orthorhombic ZnIn2GeN4 (Fmm2, #42) / mBJ / E_onset (α = 10 μm⁻¹): 3.097 eV / power reflection coefficient at 589 nm: 18.28 % / refractive index at a wavelength of 589 nm: 2.424 / extinction coefficient k at 589 nm: 0.374 / refractive index at a wavelength of 193 nm: 2.500 / extinction coefficient k at 193 nm: 0.986
Zn6TeSe5 (C2) / hybrid DFT (HSE06) / E_onset (α = 10 μm⁻¹): 3.272 eV / power reflection coefficient at 589 nm: 26.48 % / refractive index at a wavelength of 589 nm: 3.116 / extinction coefficient k at 589 nm: 0.107 / refractive index at a wavelength of 193 nm: 2.048 / extinction coefficient k at 193 nm: 2.506
tetragonal ordered Cd0.2Zn0.8O (I-4, #82) / SCAN / E_onset (α = 10 μm⁻¹): 2.530 eV / power reflection coefficient at 589 nm: 13.19 % / refractive index at a wavelength of 589 nm: 2.051 / extinction coefficient k at 589 nm: 0.378 / refractive index at a wavelength of 193 nm: 1.976 / extinction coefficient k at 193 nm: 0.520
Bi3SbO2S4 (Cm) / evGW0@PBEsol / E_onset (α = 10 μm⁻¹): 2.477 eV / power reflection coefficient at 589 nm: 34.10 % / refractive index at a wavelength of 589 nm: 3.807 / extinction coefficient k at 589 nm: 0.031 / refractive index at a wavelength of 193 nm: 1.327 / extinction coefficient k at 193 nm: 2.041
monoclinic NaSbS2 (C2/m, #12) / TASK / E_onset (α = 10 μm⁻¹): 2.665 eV / power reflection coefficient at 589 nm: 28.27 % / refractive index at a wavelength of 589 nm: 3.270 / extinction coefficient k at 589 nm: 0.035 / refractive index at a wavelength of 193 nm: 1.525 / extinction coefficient k at 193 nm: 2.506
orthorhombic Sc3InCr2O12 (Amm2, #38) / evGW0@PBEsol / E_onset (α = 10 μm⁻¹): 4.866 eV / power reflection coefficient at 589 nm: 13.78 % / refractive index at a wavelength of 589 nm: 2.181 / extinction coefficient k at 589 nm: 0.000 / refractive index at a wavelength of 193 nm: 2.444 / extinction coefficient k at 193 nm: 0.864
orthorhombic ThTlAuSe3 (Cmcm, #63) / DFT (r2SCAN) / E_onset (α = 10 μm⁻¹): 2.433 eV / power reflection coefficient at 589 nm: 32.93 % / refractive index at a wavelength of 589 nm: 3.684 / extinction coefficient k at 589 nm: 0.173 / refractive index at a wavelength of 193 nm: 1.875 / extinction coefficient k at 193 nm: 1.719
monoclinic TiSe2O6 (P21/c, #14) / hybrid DFT (HSE06) / E_onset (α = 10 μm⁻¹): 4.266 eV / power reflection coefficient at 589 nm: 12.55 % / refractive index at a wavelength of 589 nm: 2.097 / extinction coefficient k at 589 nm: 0.000 / refractive index at a wavelength of 193 nm: 2.095 / extinction coefficient k at 193 nm: 0.895
arsenopyrite-type RhP2 (P21/c) / DFT (r2SCAN) / E_onset (α = 10 μm⁻¹): 1.392 eV / power reflection coefficient at 589 nm: 46.10 % / refractive index at a wavelength of 589 nm: 4.900 / extinction coefficient k at 589 nm: 1.247 / refractive index at a wavelength of 193 nm: 1.710 / extinction coefficient k at 193 nm: 2.254
rhombohedral SiSbTe3 (R-3, #148) / rev-vdW-DF2 / E_onset (α = 10 μm⁻¹): 1.201 eV / power reflection coefficient at 589 nm: 53.71 % / refractive index at a wavelength of 589 nm: 4.932 / extinction coefficient k at 589 nm: 2.726 / refractive index at a wavelength of 193 nm: 1.093 / extinction coefficient k at 193 nm: 1.979
Sc2CrO6 (I-42m) / DD-r2SCANH / E_onset (α = 10 μm⁻¹): 4.113 eV / power reflection coefficient at 589 nm: 15.72 % / refractive index at a wavelength of 589 nm: 2.314 / extinction coefficient k at 589 nm: 0.000 / refractive index at a wavelength of 193 nm: 1.927 / extinction coefficient k at 193 nm: 0.779
K4Li3AgTi2S8 (P1) / DFT-PBEsol / E_onset (α = 10 μm⁻¹): 2.301 eV / power reflection coefficient at 589 nm: 20.68 % / refractive index at a wavelength of 589 nm: 2.602 / extinction coefficient k at 589 nm: 0.383 / refractive index at a wavelength of 193 nm: 1.766 / extinction coefficient k at 193 nm: 1.298
monoclinic BeZnHg3Te5 (Pm, #6) / LC-ωPBE / E_onset (α = 10 μm⁻¹): 5.817 eV / power reflection coefficient at 589 nm: 15.40 % / refractive index at a wavelength of 589 nm: 2.292 / extinction coefficient k at 589 nm: 0.000 / refractive index at a wavelength of 193 nm: 3.197 / extinction coefficient k at 193 nm: 0.479
monoclinic CdAl4SbAs3Se (Pm, #6) / DFT (r2SCAN) / E_onset (α = 10 μm⁻¹): 2.860 eV / power reflection coefficient at 589 nm: 29.01 % / refractive index at a wavelength of 589 nm: 3.333 / extinction coefficient k at 589 nm: 0.066 / refractive index at a wavelength of 193 nm: 1.445 / extinction coefficient k at 193 nm: 2.481
orthorhombic InGaO3 (Cmc21, #36) / rev-vdW-DF2 / E_onset (α = 10 μm⁻¹): 3.067 eV / power reflection coefficient at 589 nm: 14.66 % / refractive index at a wavelength of 589 nm: 2.232 / extinction coefficient k at 589 nm: 0.123 / refractive index at a wavelength of 193 nm: 2.018 / extinction coefficient k at 193 nm: 0.765
orthorhombic LiGaSeS (I212121, #24) / DFT-PBEsol / E_onset (α = 10 μm⁻¹): 3.196 eV / power reflection coefficient at 589 nm: 21.21 % / refractive index at a wavelength of 589 nm: 2.707 / extinction coefficient k at 589 nm: 0.000 / refractive index at a wavelength of 193 nm: 2.246 / extinction coefficient k at 193 nm: 1.852